| Compound | Symmetry | Case | Functional | Remark | Result |
|---|---|---|---|---|---|
| NbAs | I4_1md, no. 109 | - | PBEsol on rescaled r²SCAN geometries | not checked against measurements | area-normalised bulk conductance in the ballistic limit ([1-10] direction, 300 K) 0.0615 ×10¹⁵ S/m² |
| reaction 2 RhAl(s) + RhF6(g) → 2 AlF3(s) + 3 Rh(s) | - | - | rev-vdW-DF2 | this method missed its lab check, putting depositions too far uphill | electronic energy of reaction -16.15 eV; Gibbs reaction energy at 200 °C, all gases at 1 bar each -14.95 eV; Gibbs reaction energy at 300 °C, all gases at 1 bar each -14.73 eV; Gibbs reaction energy at 400 °C, all gases at 1 bar each -14.50 eV |
| aqueous cleavage of the Si-Si bond of SiF-Si at a corner of a ten-atom cage cut from silicon and capped with H, as on a (111) face (a cluster model of silicon) by F⁻ | - | 3 additional explicit water molecules, 1 M etchant, associative mechanism | LC-ωPBE-D3(BJ)/SMD//B3LYP-D4 | this method missed its lab check; in ωB97M-V/SMD it lies below a neighboring minimum, so is no barrier from that side | free energy of the Si–F bond-forming transition state TS1 relative to the isolated reactants at 25 °C 40.1 kJ/mol |
| Ge dangling bond with mixed back-bonding (two Si, one Ge) near SiO2-covered relaxed Si0.5Ge0.5(001) | - | 1.4 Å into the Si0.5Ge0.5 from interface 1, total charge 0, reaction: Ge• + H2 → Ge-H + H | LC-ωPBE | one path at one site in one model; the released atom ends up bonded, not free; an end point may not be fully relaxed; the same calculation in HSE06 missed its lab check | ΔE‡ (forward) 1.26 eV; reverse energy barrier 0.93 eV; ΔE = E_final − E_initial 0.33 eV |
| clean Si(001)-2×1 | - | band of the symmetric Si-H stretch of SiH2 bonded to C and Si (one mode per cell) at the reacting site after the step Si2H6(g) → Si2H5* + H* (at the two atoms of one dimer (bare Si and bare C)), 2.4 nm² cell | DFT-PBEsol | not checked against measurements; the product may have lower forms | IIR per cell (E ⊥ surface) 7.2 km/mol |
| Pbcn Hf0.5Zr0.5O2 (110) slab in vacuum (2 cation layers) | - | bare slab with cations ordered in alternating Hf and Zr planes, Miller indices for a 5.0 × 5.7 × 5.2 Å cell | r²SCAN+rVV10 | not checked against measurements; the film left that phase as it relaxed, and what it became depends on the search | average Bader charge per cation in cation layer 1 from each surface, both sides averaged 2.62 e |
| H interstitial in a TaC(001)/monoclinic HfO2(001)/TaC(001) stack | - | interface 1, 9.1 Å between the defect and the outermost electrode plane, in m-phase HfO2, 7.5·10¹³ cm⁻² | DFT (r2SCAN) | one site in one model; only one void was searched; not checked against measurements | defect formation energy, EF set by the metal electrode, μ from the total energy of the H2 molecule 0.64 eV |
| an isolated pair of neutral Cd and Ta atoms | - | lowest electronic state found, spin-unrestricted | scalar-relativistic CCSD(T) | unlike r2SCAN's | N↑ − N↓ at 2.2 Å separation 3; N↑ − N↓ at 2.4 Å separation 3; N↑ − N↓ at 2.6 Å separation 3; N↑ − N↓ at 2.8 Å separation 3 |
| gas-phase dissociative electron attachment e⁻ + InCl2(NEtMe) → InCl2⁻ + NEtMe | - | - | B2GP-PLYP-D3(BJ)//ωB97X-D3(BJ) | not checked against measurements | 0 K thermochemical limit for the reaction -0.93 eV |
| β-Ga2O3 | C2/m | Sb on Ga's site, octahedral Ga site, neutral | DFT-PBEsol | - | nearest-neighbor Sb–O distance (2 O atoms) 2.16 Å; Sb–O bond-stretching force constant (2 nearest O neighbours) 5.1 eV/Å²; d(Sb–O) for the 3rd nearest O atom 2.17 Å; spring constant for stretching between antimony and the 3rd closest oxygen atom 4.2 eV/Å²; 4th shortest Sb–O interatomic distance 2.23 Å; Sb–O stretching force constant for the 4th nearest O atom 2.7 eV/Å² |
| amorphous oxide with a metal composition of In:Ga:Zn = 2:1:1 | - | O atom (bonded to 1 In and 3 Zn; 3.09 Å from the defect) at an O vacancy holding one H (charge +1; as H on metal; the missing O was bonded to 3 In and 1 Zn; nearest metals Zn at 1.9 Å, In at 2.2 Å, In at 2.4 Å, In at 2.6 Å and In at 3.5 Å) | DFT (r2SCAN) | not checked against measurements; a learned potential made the glass; without the cell's charged background, about 0.2 eV higher per unit of positive charge; with the core hole its sign may differ | initial-state O 1s binding energy relative to the average for oxygen in the defect-free film 0.22 eV; initial-state O 1s core-level binding energy shift relative to the same atom in the defect-free structure -0.28 eV |
| dissociative electron ionisation of isolated Sn(NH2)2 (products: Sn(NH2), NH2⁺, 2 e⁻) | - | - | PBE0-D3(BJ)//ωB97X-D3(BJ) | not checked against measurements | 0 K thermochemical limit for the reaction 14.22 eV |
| TiSi2 | Fddd, no. 70 | vacancy-mediated W diffusion, replacing titanium, paired with a vacancy on the Ti sublattice, a shortest and c longest axis, rich limits from elemental solids or vacancy formation energy falling to zero, secondary compounds ignored | RPBE on r²SCAN geometries | the same calculation in r2SCAN missed its lab check; diffusion in real samples may be far faster | activation energy of diffusion with equilibrium vacancies, Ti-rich 8.88 eV; activation energy of diffusion with equilibrium vacancies, Si-rich 7.33 eV |
| a-Ga-Zn-O (cation ratio Ga:Zn = 1:1) | - | O atom (bonded to 2 Ga and 1 Zn; 2.95 Å from the defect) at an O vacancy holding one H (charge +1; as H on metal; the missing O was bonded to 2 Ga and 2 Zn; nearest metals Zn at 1.6 Å, Zn at 1.9 Å, Ga at 3.1 Å, Zn at 3.1 Å and Ga at 3.2 Å) | DFT (r2SCAN) | such values missed their lab check; a learned potential made the glass; includes a lasting rearrangement of the glass | ¹⁷O quadrupole coupling constant (C_Q) 6.01 MHz; ηQ 0.36 |
| amorphous oxide with a metal composition of In:Ga:Zn = 3:1:2 | - | O atom (bonded to 3 In and 1 Zn; 2.85 Å from the defect) at interstitial H (charge +1; as a hydroxyl; nearest metals Zn at 2.5 Å, Ga at 2.5 Å, In at 2.6 Å, In at 2.8 Å and In at 2.9 Å) | DFT (r2SCAN) | such values missed their lab check; a learned potential made the glass | ¹⁷O quadrupole coupling constant (C_Q) 1.56 MHz; ηQ 0.72 |
| an O vacancy with added F near the interface of Al2O3 on As-terminated In0.5Ga0.5As(001) | - | 1.0 Å into the amorphous Al2O3 from interface 1, the upper As-terminated (001) face of In0.5Ga0.5As against Al2O3 | DFT (r2SCAN) | one site in one model; shallow levels aren't counted | defect charge q stable over the whole In0.5Ga0.5As bandgap 1 e |